* barium divanadate (Ba2V2O7) (No. 2), (010) face: the study of adsorption in HSE06 (starting from r²SCAN's structures) HSE06 ΔE_ads(H) -0.17 eV
* HfCrB4(131) (No. 65): the study of adsorption in HSE06 (starting from r²SCAN's structures) HSE06 ΔE_ads(H) -1.12 eV
* NaCu6In6 (Immm), (010) surface: the study of adsorption in HSE06 (starting from r²SCAN's structures) HSE06 ΔE_ads(H) -0.191 eV
* Zr5O2(22-1) (No. 15): the study of adsorption in HSE06 (starting from r²SCAN's structures) HSE06 ΔE_ads(H) -1.47 eV
* Ca13Au7(4-1-32) (No. 148): the study of adsorption in HSE06 (starting from r²SCAN's structures) HSE06 ΔE_ads(H) -0.33 eV, CO adsorption energy (HSE06) -1.50 eV, HSE06 adsorption energy difference E_ads(H) − E_ads(CO) 1.17 eV
* tungsten hemiboride (W2B) (No. 63), (111) face: the study of adsorption in HSE06 (starting from r²SCAN's structures) HSE06 ΔE_ads(H) -0.981 eV
* LiNd2Si2(201) (No. 127): the study of adsorption in HSE06 (starting from r²SCAN's structures) HSE06 ΔE_ads(H) -0.696 eV, CO adsorption energy (HSE06) -1.41 eV, HSE06 adsorption energy difference E_ads(H) − E_ads(CO) 0.71 eV
* Ho2SnTe(001) (No. 141): the study of adsorption in HSE06 (starting from r²SCAN's structures) HSE06 ΔE_ads(H) 0.22 eV
* WRh2Zn (P4/mmm), (102) surface: the study of adsorption in HSE06 (starting from r²SCAN's structures) HSE06 ΔE_ads(H) -0.95 eV, CO adsorption energy (HSE06) -2.082 eV, HSE06 adsorption energy difference E_ads(H) − E_ads(CO) 1.14 eV
* SnGeSe2(010) (No. 26): the study of adsorption in HSE06 (starting from r²SCAN+rVV10's structures) HSE06 ΔE_ads(H) 0.99 eV
* MgTi3Ni4(0001) (No. 166): the study of adsorption in HSE06 (starting from r²SCAN's structures) HSE06 ΔE_ads(H) -0.52 eV
* WMoC2(001) (No. 25): the study of adsorption in HSE06 (starting from r²SCAN's structures) HSE06 ΔE_ads(H) -1.70 eV, HSE06 ΔE_ads(N) -1.91 eV, HSE06 adsorption energy difference ΔE_H* − ΔE_N* 0.21 eV
* Ti4In2C (I41/amd), (001) surface: the study of adsorption in HSE06 (starting from r²SCAN's structures) HSE06 ΔE_ads(H) -0.03 eV
* HfTiAs(210) (No. 62): the study of adsorption in HSE06 (starting from r²SCAN's structures) HSE06 ΔE_ads(H) -1.37 eV, HSE06 ΔE_ads(N) -2.60 eV, HSE06 adsorption energy difference ΔE_H* − ΔE_N* 1.23 eV
* La2Ni4CuGe3(112) (No. 115): the study of adsorption in HSE06 (starting from r²SCAN's structures) HSE06 ΔE_ads(H) -0.70 eV, CO adsorption energy (HSE06) -1.606 eV, HSE06 adsorption energy difference E_ads(H) − E_ads(CO) 0.91 eV
* ScInS3 (Cmc21), (010) surface: the study of adsorption in HSE06 (starting from r²SCAN's structures) (remark: at this coverage) HSE06 ΔE_ads(H) 1.52 eV
* CuIn2AsTe2(001) (No. 119): the study of adsorption in HSE06 (starting from r²SCAN's structures) (remark: at this coverage) HSE06 ΔE_ads(H) 1.46 eV
* Mg2ZnO3(110) (No. 36): the study of adsorption in HSE06 (starting from r²SCAN's structures) (remark: at this coverage) HSE06 ΔE_ads(H) 0.787 eV
* Ca4CoO6(11-20) (No. 167): the study of adsorption in HSE06 (starting from r²SCAN's structures) HSE06 ΔE_ads(H) -2.04 eV
* NbRh3Al2 (P-3m1), (0001) surface: the study of adsorption in HSE06 (starting from r²SCAN's structures) (remark: at this coverage) HSE06 ΔE_ads(H) -0.04 eV, HSE06 adsorption energy difference ΔE_H* − ΔE_S* 0.91 eV
* La2Rh3Bi2(110) (No. 199): the study of adsorption in HSE06 (starting from r²SCAN's structures) HSE06 ΔE_ads(H) -0.59 eV, CO adsorption energy (HSE06) -2.188 eV, HSE06 adsorption energy difference E_ads(H) − E_ads(CO) 1.60 eV
* HfZr9In2(001) (No. 123): the study of adsorption in HSE06 (starting from r²SCAN's structures) HSE06 ΔE_ads(H) -1.08 eV, OH adsorption energy (HSE06) -2.042 eV, HSE06 adsorption energy difference E_ads(H) − E_ads(OH) 0.96 eV
* Y2Ta3Ge4 (P21/c), (100) surface: the study of adsorption in HSE06 (starting from r²SCAN's structures) HSE06 ΔE_ads(H) -0.84 eV, OH adsorption energy (HSE06) -1.615 eV, HSE06 adsorption energy difference E_ads(H) − E_ads(OH) 0.78 eV
* CuNbO3(001) (No. 12), slab: large: the study of adsorption in HSE06 (starting from r²SCAN's structures) HSE06 ΔE_ads(H) -0.05 eV